DFT results

Task: estimate the rev-vdW-DF2 result for substitutional H on the Se site in freestanding 2H-MoSe<sub>2</sub> monolayer (remark: a lower bound, as the guest's own compounds aren't counted; not checked against measurements).
Answer: E^f(q = 0) at the Mo-rich limit, H chemical potential set by gaseous H<sub>2</sub> 1.42 eV and E^f(q = 0) at the Se-rich limit, H chemical potential set by gaseous H<sub>2</sub> 2.34 eV

Task: estimate the rev-vdW-DF2 result for O on Se's site in free-standing monolayer InSe (remark: a lower bound, as the guest's own compounds aren't counted; not checked against measurements).
Answer: E^f(q = 0) at the In-rich limit, O chemical potential set by gaseous O<sub>2</sub> -2.04 eV and E^f(q = 0) at the Se-rich limit, O chemical potential set by gaseous O<sub>2</sub> -1.15 eV

Task: estimate the rev-vdW-DF2 result for molybdenum adatom on free-standing monolayer hexagonal BN (remark: not checked against measurements).
Answer: uncharged-defect formation energy (μ_Mo from bulk bcc Mo) 6.50 eV

Task: estimate the r2SCAN+rVV10 result for Cl on S's site in free-standing monolayer 2H-MoS2 (remark: a lower bound, as the guest's own compounds aren't counted; not checked against measurements).
Answer: E^f(q = 0) at the Mo-rich limit, Cl chemical potential set by gaseous Cl<sub>2</sub> -0.38 eV and E^f(q = 0) at the S-rich limit, Cl chemical potential set by gaseous Cl<sub>2</sub> 1.00 eV

Q: What does hybrid DFT (HSE06) give for substitutional B on the Se site in freestanding 2H-WSe<sub>2</sub> monolayer (remark: not checked against measurements)?
A: The formation energy when neutral (from α-B and solid Se) is 3.54 eV.

Task: estimate the rev-vdW-DF2 result for substitutional As on the Te site in freestanding 2H-MoTe<sub>2</sub> monolayer (remark: not checked against measurements).
Answer: neutral-defect formation energy with μ_As and μ_Te from solid As and solid Te 0.86 eV

Q: What does hybrid DFT (HSE06) give for N_Te point defect in suspended monolayer GaTe (remark: a lower bound, as the guest's own compounds aren't counted; not checked against measurements)?
A: The E^f(q = 0) at the Ga-rich limit, N chemical potential set by gaseous N<sub>2</sub> is 1.48 eV and the E^f(q = 0) at the Te-rich limit, N chemical potential set by gaseous N<sub>2</sub> is 2.41 eV.

Q: What does r2SCAN+rVV10 give for an adatom of W on the Se face on free-standing monolayer WSSe (Janus 2H) (remark: the same atoms are lower as another defect; not checked against measurements)?
A: The uncharged-defect formation energy (μ_W from bulk bcc W) is 7.26 eV.

Q: What does hybrid DFT (HSE06) give for a divacancy formed by removing two neighbouring S atoms from the same plane of a free-standing 2H-WS<sub>2</sub> monolayer (remark: not checked against measurements)?
A: The E<sub>form</sub> of the neutral defect relative to bulk α-S is 6.11 eV, the formation energy of the neutral defect under W-rich conditions is 3.37 eV and the formation energy of the neutral defect under S-rich conditions is 6.11 eV.

Task: estimate the r2SCAN+rVV10 result for vanadium on Hf's site beside a vacancy of S in free-standing monolayer 1T-HfS2 (remark: not checked against measurements).
Answer: formation energy when neutral (from bcc V, hcp Hf and α-S) 4.88 eV

Q: What does hybrid DFT (HSE06) give for an adatom of Mo on the Se face on free-standing monolayer MoSSe (Janus 2H) (remark: the same atoms are lower as another defect; not checked against measurements)?
A: The uncharged-defect formation energy (μ_Mo from bulk bcc Mo) is 4.81 eV.

Q: What does r2SCAN+rVV10 give for substitutional defect C_Se in an unsupported 1T-SnSe<sub>2</sub> sheet one monolayer thick (remark: depends on the cell's size; the same atoms are lower as another defect; a lower bound, as the guest's own compounds aren't counted; not checked against measurements)?
A: The E<sub>f</sub>(q=0) under Sn-rich conditions with graphite as the C reference is 4.02 eV and the E<sub>f</sub>(q=0) under Se-rich conditions with graphite as the C reference is 4.58 eV.